Ga3AlN2P2 (space group R3m, No. 160), (11-20) surface plane, 8.8 Å film by HSE06 hybrid DFT => electron affinity 4.2 eV
SrS2O (space group Aea2, No. 41) by DFT (PBEsol) => formation energy -1.1 eV/atom
Ag2ZnSiO4 (space group I-4, No. 82), (100) surface plane, 7.4 Å film by DFT-LDA (remark: doubtful: it includes the strain energy of another functional's geometry) => surface energy 1.2 J/m2
Sr2OTe (space group Cmcm, No. 63), (110) surface plane, 16.2 Å film by HISS+SOC (remark: doubtful: it includes the strain energy of another functional's geometry) => surface energy 0.7 J/m2
LaPtAu3 (space group Imm2) by DFT (PBEsol) => formation energy -0.5 eV/atom
Ge4C (space group C2/m, No. 12) by HSE06 hybrid DFT => computed band gap 0.0 eV
Cd2Hg3Se2Te3 (space group Cm, No. 8), neutral vacancy on the Te sublattice (next to 4 Cd), 30-atom cell by CAM-B3LYP => computed widest gap near the Fermi level 2.538 eV, computed gap between filled and empty levels 2.538 eV
MnAl3 (space group I4/mmm, No. 139), Al-site Pb (site 1 of 2), 1 in 27 by r2SCAN meta-GGA => net spin moment of the cell 18.96 μB, largest spin moment on one atom 2.655 μB
Sr4NiO6 (space group R-3c, No. 167), neutral vacancy on the Ni sublattice, 44-atom cell, from the pure elements by DFT (PBEsol) => formation energy 6.2 eV
Co2Ag2Cu3 (space group C2/m, No. 12), (001) surface plane, 11.8 Å film by r2SCAN meta-GGA (remark: doubtful: it includes the strain energy of another functional's geometry) => surface energy 1.2 J/m2
Rb2Cu2HfTe4 (space group C2/m, No. 12) by r2SCAN+SOC => computed band gap 0.0 eV
V2TiGa2 (space group P4/mbm, No. 127) by HSE12s => volume 14 Å³/atom
ordered Cd0.5Zn0.5S (space group Pna2_1, No. 33), (010) surface plane, 11.9 Å film by Stillinger-Weber (force field) => surface energy 1.0 J/m2
Cu2IrBr6 (space group R-3, No. 148) by r2SCAN+D3(BJ) => magnetic moment 0.1 μB/atom
Zn2ZrGe2 (space group Cmcm, No. 63), (100) surface plane, 7.6 Å film by DFT (PBEsol) => work function 4.5 eV
Hf5Ga (space group Cmmm), (010) surface, 13.1 Å film by HSE06 hybrid DFT => density of states within about 0.2 eV of the Fermi level 1.135 states/eV per atom
BaCd, (110) film, about 9 Å thick, with Ca for the outermost Ba by HSE06 hybrid DFT => work function 3.0 eV
K3PdH5 (space group P4/mbm, No. 127), neutral vacancy on the Pd sublattice, 36-atom cell by r2SCAN0 => computed widest gap near the Fermi level 3.449 eV, computed gap between filled and empty levels 1.135 eV
Ca4BiTe2Br (space group I4/mmm) by DFT (PBEsol) => formation energy -1.5 eV/atom
In2AlP3 (space group C222), neutral P interstitial, 24-atom cell by r2SCAN meta-GGA => largest shift of a host atom 2.105 Å
W3Ni2N (space group P4_132, No. 213) by HISS => density of states within about 0.4 eV of the Fermi level 0.360 states/eV per atom
ZrV2O7 (space group Pa-3) by HSE06 hybrid DFT (remark: doubtful: it includes the strain energy of another functional's geometry) => formation energy -2.8 eV/atom
Ca2Au2Al (space group C2/c, No. 15), (100) surface plane, 9.8 Å film by HSE06 hybrid DFT => density of states within about 0.2 eV of the Fermi level 0.380 states/eV per atom
RbGeSbBr6 (space group P312, No. 149), (11-20) surface plane, 10.8 Å film by rev-vdW-DF2 => computed smallest direct gap 2.204 eV
Si7C4Ge3 (space group P1), neutral Li interstitial, 28-atom cell by r2SCAN meta-GGA => density of states within about 0.4 eV of the Fermi level 0.117 states/eV per atom
MgLaZnIn (space group F-43m, No. 216), (110) surface plane, 5.1 Å film by MACE-MPA-0 (machine-learned potential) => surface energy 0.7 J/m2
NbAu2 (space group I4/mmm), neutral Au vacancy, 27-atom cell by r2SCAN meta-GGA => mean outward shift of the defect site's first shell of neighbours -0.035 Å, largest shift of a host atom 0.100 Å
CdGeP2 chalcopyrite, Cd-site vanadium, 25% V by DFT (PBEsol) => net spin moment of the cell 2.958 μB, largest spin moment on one atom 1.964 μB
WNi3 (space group P6_3/mmc, No. 194) by EAM (force field) => volume 12 Å³/atom
Ir3Co (space group I4/mmm, No. 139) by r2SCAN meta-GGA => magnetic moment 0.7 μB/atom
Sr2InSn (space group P2_1/m, No. 11), (100) surface plane, 18.7 Å film by MACE-MPA-0 (machine-learned potential) => surface energy 0.6 J/m2
V2CoNiSi2 (space group P-4m2), neutral Co-on-V antisite, 24-atom cell by DFT (PBEsol) => largest shift of a host atom 0.082 Å